Computed values

We ran r²SCAN+rVV10 on amorphous Zn65Mg21Ga7W7 oxide (remark: a learned potential made the glass) and found that its harmonic heat capacity (100 K) is 0.225 J/(g K), its harmonic heat capacity (150 K) is 0.327 J/(g K), its harmonic heat capacity (200 K) is 0.405 J/(g K), its harmonic heat capacity (250 K) is 0.462 J/(g K), its harmonic heat capacity (300 K) is 0.503 J/(g K) and its harmonic heat capacity (400 K) is 0.554 J/(g K). We ran r²SCAN+rVV10 on amorphous Ge₀.₁₂As₀.₁₅Te₀.₁Se₀.₆₃ (remark: a learned potential made the glass) and found that its harmonic heat capacity (500 K) is 0.297 J/(g K) and its harmonic heat capacity (600 K) is 0.299 J/(g K). We ran r²SCAN+D3 on amorphous Ga₀.₁₁Ge₀.₁₆Sb₀.₁₂Se₀.₆₁ (remark: a learned potential made the glass) and found that its formation energy is -0.299 eV/atom. We ran DFT-r2SCAN on amorphous Ni73Si27 (remark: a learned potential made the glass; some cells are partly ordered) and found that its density is 7.71 g/cm³. We ran r²SCAN+rVV10 on amorphous Hf₀.₆₆Si₀.₃₄O₂ (remark: a learned potential made the glass) and found that its harmonic heat capacity (500 K) is 0.401 J/(g K) and its harmonic heat capacity (600 K) is 0.419 J/(g K). When amorphous Ni-Pd (50 at.% Pd, balance Ni) is calculated with DFT-r2SCAN (remark: a learned potential made the glass; some cells are partly ordered), the harmonic heat capacity (100 K) is 0.197 J/(g K), the harmonic heat capacity (150 K) is 0.245 J/(g K), the harmonic heat capacity (200 K) is 0.267 J/(g K), the harmonic heat capacity (250 K) is 0.279 J/(g K), the harmonic heat capacity (300 K) is 0.285 J/(g K) and the harmonic heat capacity (400 K) is 0.293 J/(g K). We ran r²SCAN with HSE06's shift on amorphous Sn71Zn29 oxide (remark: a learned potential made the glass) and found that its refractive index at 633 nm is 2.081. We ran DFT-HSE06 on Cl on O's site in amorphous Zr2Al2O7 (remark: this method failed its lab check; a learned potential made the glass; the carrier often lies away from the defect) and found that its standard deviation over sites of the transition level above valence band (+1/0) is 0.33 eV, its standard deviation over sites of the transition level above valence band (0/-1) is 0.18 eV and its standard deviation over sites of the transition level above valence band (+1/-1) is 0.17 eV. We ran DFT-r2SCAN on amorphous Hf₀.₃₁Y₀.₂₉Zr₀.₂₆Al₀.₁₄O₁.₇₈ (remark: a learned potential made the glass) and found that its static dielectric constant is 19.065. When amorphous Ge13Se53S26Te8 is calculated with r²SCAN+rVV10 (remark: a learned potential made the glass), the density is 3.812 g/cm³, the Young's modulus is 11.609 GPa, the mean coordination is 2.273, the mean bond length is 2.336 Å and the formation energy is -0.032 eV/atom. When amorphous Si₀.₈₃Al₀.₁₇O₁.₉₂ is calculated with r²SCAN+rVV10 (remark: a learned potential made the glass; this method failed its lab check; its conductivities tend to be low), the Allen-Feldman thermal conductivity (600 K) is 1.11 W/(m K). When amorphous Ge₀.₂₃As₀.₄₂Te₀.₃₅ is calculated with r²SCAN+rVV10 (remark: a learned potential made the glass; its conductivities tend to be high), the Cahill-Pohl minimum thermal conductivity at 300 K is 0.30 W/(m K), the Cahill-Pohl minimum thermal conductivity at high temperature is 0.31 W/(m K), the longitudinal speed of sound is 2.53 km/s and the transverse speed of sound is 1.39 km/s.